Simulation summary

HSE06 predicts that Ag1 Sb1 Sr1 [P63mc] (on the lattice of CaAgSb) has a calculated band gap of 0.41 eV.

mBEEF gives TiSiSb [P4/nmm] a density of states within about 0.2 eV of the Fermi energy of 0.433 states/eV per atom.

HSE06 predicts that Ag1 Li1 Se3 Si1 Te1 Zn1 [P1] (remark: without LO-TO splitting) has a highest Γ-point phonon frequency of 423 cm⁻¹.

PET-OMAD-S (machine-learned potential) predicts that C3 Ta4 V2 [P3m1] (remark: without LO-TO splitting) has a highest Γ-point phonon frequency of 677 cm⁻¹.